Computed values

## initially bare Mo(100), then modified (added N: 7.6 per nm²), recoil ejection of Mo from the surface, kick along the outward normal to the Mo atom, which has 9 Mo-Mo and 4 Mo-N bonds to the surface and lies 0.35 Å below the highest atom, 0.79 nm² cell at 0 K
r²SCAN molecular dynamics results
remark: this method missed its lab check on differences between elements' cohesive energies
energy threshold for recoil-induced ejection (E_thr): 7.65 eV
threshold recoil energy normalized to the frozen-atom removal energy: 1.02

## TiN(111), with a full layer of F in the places of the next N, recoil ejection of N from the surface, kick along the outward normal to the N atom, which has 6 N-Ti bonds to the surface and lies 2.45 Å below the highest atom, 0.93 nm² cell at 0 K
r²SCAN molecular dynamics results
remark: not checked against measurements; it probably has to squeeze past another atom
energy threshold for recoil-induced ejection (E_thr): 17.1 eV
threshold recoil energy normalized to the frozen-atom removal energy: 2.04

## initially bare Cu(111), then modified (added N: 4.6 per nm²), recoil ejection of CuN from the surface, kick along the outward normal to the group CuN as a whole with ligands that it shared with its neighbours, which has 8 Cu-Cu, 1 Cu-N and 3 N-Cu bonds to the surface and whose Cu lies 0.27 Å below the highest atom, 0.66 nm² cell at 0 K
r²SCAN molecular dynamics results
remark: this method missed its lab check on differences between elements' cohesive energies; the threshold for a recoil of one of its atoms alone could be quite different
threshold recoil energy (at which the Cu leaves as Cu): 7.80 eV

## hydroxylated monoclinic HfO2(-111), with 2.3 terminal OH and 2.3 bridging OH per nm², then modified (OH replaced by F: 3.1 per nm²), recoil ejection of HfF from the surface, kick along the outward normal to the group HfF as a whole with ligands that it shared with its neighbours, which has 6 Hf-O and 1 F-Hf bonds to the surface and whose Hf lies 2.66 Å below the highest atom, 1.31 nm² cell at 0 K
r²SCAN molecular dynamics results
remark: not checked against measurements; it probably comes clear as an ion, and the cost of making it neutral is counted; may be off, as the trajectory didn't conserve energy well; it passes close to another atom; the threshold for a recoil of one of its atoms alone could be quite different
threshold energy for recoil ejection of Hf in the form of HfFO2: 21.4 eV

## hydroxylated anatase TiO2(001), with 4.7 terminal OH per nm², recoil ejection of Ti(OH) from the surface, Ti(OH) launched as a whole along the outward normal, its Ti having 4 bonds to surface O and lying 2.25 Å below the outermost atom, 1.28 nm² surface cell, T = 0 K
r²SCAN molecular dynamics results
remark: not checked against measurements; the threshold for a recoil of one of its atoms alone could be quite different
threshold energy for recoil ejection of Ti in the form of TiO(OH): 15.9 eV

## initially adsorbate-free W(110) slab with O added at an areal density of 3.5 nm⁻², recoil ejection of WO from the surface, kick along the outward normal to the group WO as a whole with ligands that it shared with its neighbours, which has 10 W-W and 2 O-W bonds to the surface and whose W lies 1.15 Å below the highest atom, 0.85 nm² cell at 0 K
r²SCAN molecular dynamics results
remark: this method missed its lab check on differences between elements' cohesive energies; the threshold for a recoil of one of its atoms alone could be quite different
threshold recoil energy (at which the W leaves as W): 11.5 eV

## rearranged form of amorphous Al2O3 with OH, then modified (OH replaced by Cl: 5.4 per nm²), recoil ejection of AlCl from the surface, kick along the outward normal to the group fragment of 1 Al and 1 Cl as a whole with ligands that it shared with its neighbours, which has 3 Al-O and 1 Cl-Al bonds to the surface and whose Al lies 3.80 Å below the highest atom, 1.11 nm² cell at 0 K
r²SCAN molecular dynamics results
remark: not checked against measurements; a weaker kick already tears the group apart; a learned potential made the glass; the threshold for a recoil of one of its atoms alone could be quite different
energy threshold for recoil-induced ejection (E_thr): 28.1 eV
threshold recoil energy normalized to the frozen-atom removal energy: 2.29

## H/Ge(100)-(2×1) (two H per dimer, one on each atom), recoil ejection of H from the surface, kicked atom H, the highest in the slab, with 1 H-Ge bond to the surface, launched at 25° to the outward surface normal, azimuth random among open directions, cell area 1.28 nm², 0 K
r²SCAN molecular dynamics results
remark: this method missed its lab check on differences between elements' cohesive energies
energy threshold for recoil-induced ejection (E_thr): 3.23 eV
threshold recoil energy normalized to the frozen-atom removal energy: 1.02

## bare Ni(110), recoil ejection of Ni from the surface, kick along the outward normal to the Ni atom, which has 7 Ni-Ni bonds to the surface and is outermost, 0.68 nm² cell at 0 K
r²SCAN molecular dynamics results
remark: this method missed its lab check on differences between elements' cohesive energies; may be off, as the trajectory didn't conserve energy well
energy threshold for recoil-induced ejection (E_thr): 5.44 eV
threshold recoil energy normalized to the frozen-atom removal energy: 1.06

## clean Si(100)-p(2×2) (buckled dimers) + 6.8 HCl/nm², recoil ejection of Cl from the surface, chlorine at the very top of the slab, attached through 1 Cl–Si bond, recoiling perpendicularly outward, 0 K, 1.18 nm² cell
r²SCAN molecular dynamics results
remark: this method missed its lab check on differences between elements' cohesive energies
threshold energy for recoil ejection of Cl in the form of Cl3Si: 4.69 eV